First-principles data

formula	space group	method	magnetic moment [μ_B/atom]
Lu<sub>3</sub>Y<sub>12</sub>Ni<sub>2</sub>	I4/mmm, no. 139	r²SCAN	0.0
CdZn(OH)₄	P2₁	r²SCAN+D4	0.0
TcO(SeO3)	C2/m	r²SCAN+rVV10	0.0
Na<sub>3</sub>Te	Pm-3m, no. 221	GGA-PBE	0.0
thallium tellurite	P2<sub>1</sub>/c, no. 14	r²SCAN+rVV10	0.0
CsCoWCl<sub>6</sub>	P-6m2, no. 187	r²SCAN+U+rVV10	0.0
BaLuF<sub>5</sub>	P4/mmm, no. 123	r²SCAN	0.0
Cs2KNiF6	Fm-3m	r²SCAN+U	0.3